Ga vacancy with added 3 H near the interface of Si3N4 on the polar faces of Al0.25Ga0.75N, 3.2 Å from interface 1 on the Al$_{0.25}$Ga$_{0.75}$N side, metal-face Al$_{0.25}$Ga$_{0.75}$N(0001) in contact with Si$_{3}$N$_{4}$ by HSE06 (remark: one site in one model; this method missed its lab check) => E$_{t}$ − E$_{v}$ (+1/0), Al$_{0.25}$Ga$_{0.75}$N 0.65 eV
interstitial O near the interface of Al2O3 on Al0.25Ga0.75N(0001), 5.9 Å into the Al0.25Ga0.75N from interface 1, the Ga face, (0001), of Al0.25Ga0.75N against Al2O3, bonded to 1 Al + 3 Ga at charge +2, bonded to 1 Al + 2 Ga at charge -2 by HSE06 (remark: one site in one model; a metastable level; includes a wider rearrangement of the stack; the defect moves or rebonds away from this site; this method missed its lab check) => E$_{t}$ − E$_{v}$ (+2/+1), Al$_{0.25}$Ga$_{0.75}$N 1.60 eV, thermodynamic transition level (+2/+1), energy below the conduction band edge of Al$_{0.25}$Ga$_{0.75}$N 2.12 eV, defect level (+2/+1) above E$_{V}$ of a-Al$_{2}$O$_{3}$ 1.80 eV, E$_{c}$ − E(+2/+1), amorphous Al$_{2}$O$_{3}$ 3.64 eV, E$_{t}$ − E$_{v}$ (+1/0), Al$_{0.25}$Ga$_{0.75}$N 1.59 eV, thermodynamic transition level (+1/0), energy below the conduction band edge of Al$_{0.25}$Ga$_{0.75}$N 2.13 eV